Calculated properties

| formula | space group | system | functional | remark | result |
|---|---|---|---|---|---|
| α-quartz SiO$_{2}$ | - | Cu at the Si position ($\mathrm{Cu_{Si}}$), charge -2, spin 1/2, about C2 symmetry, nucleus: Si with 4 O at 1.55 to 1.65 Å, 3.12 Å from the atom with the most spin, mean of 2 alike | hybrid DFT (HSE06) | - | Voronoi atomic spin population ρ 0.003 electrons; spin-up minus spin-down p occupation in the atom's PAW sphere 0.001 electrons; integrated d spin density inside the atomic PAW sphere 0.002 electrons |
| c-Si | - | complex of a substitutional B atom and Co at an interstitial site ($\mathrm{B_{Si}}$–$\mathrm{Co_{i}}$), charge 0, spin 1, about C3v symmetry, nucleus: Si with 4 Si at 2.35 to 2.36 Å, 4.54 Å from the atom with the most spin, mean of 3 alike | hybrid DFT (HSE06) | - | Voronoi atomic spin population ρ 0.005 electrons; l = 0 projected spin population in the atom's PAW sphere 0.001 electrons; spin-up minus spin-down p occupation in the atom's PAW sphere 0.002 electrons |
| baddeleyite-type HfO$_{2}$ | - | Hf vacancy ($\mathrm{V_{Hf}}$), charge -3, spin 1/2, about C1 symmetry, nucleus: Hf with 7 O at 2.06 to 2.22 Å, 3.17 Å from the atom with the most spin | DD-PBE0 on HSE06 geometries | this charge is never the stable one | Voronoi atomic spin population ρ -0.003 electrons |
| β-Si$_{3}$N$_{4}$ | - | Si vacancy ($\mathrm{V_{Si}}$), charge -1, spin 1/2, about C1 symmetry, nucleus: Si with 4 N at 1.69 to 1.74 Å, 1.69 Å from the atom with the most spin | r2SCAN on HSE06 geometries | - | Voronoi atomic spin population ρ 0.007 electrons |
| 4H-SiC | P63mc | F on C's site next to P on Si's site, 4H polytype, charge +1, spin 1/2, on the hexagonal site of Si and the quasi-cubic site of C, about C1 symmetry, nucleus: Si with 4 C at 1.88 to 1.89 Å, 2.94 Å from the atom with the most spin | hybrid DFT (HSE06) | - | Voronoi atomic spin population ρ 0.028 electrons; l = 0 projected spin population in the atom's PAW sphere 0.004 electrons; spin-up minus spin-down p occupation in the atom's PAW sphere 0.006 electrons; integrated d spin density inside the atomic PAW sphere 0.005 electrons |
| wurtzite AlN | - | Ge at the N position ($\mathrm{Ge_{N}}$), charge +1, spin 1, about Cs symmetry, nucleus: Al with 4 N at 1.86 to 1.93 Å, 4.71 Å from the atom with the most spin, mean of 2 alike | r2SCAN on HSE06 geometries | - | Voronoi atomic spin population ρ 0.009 electrons |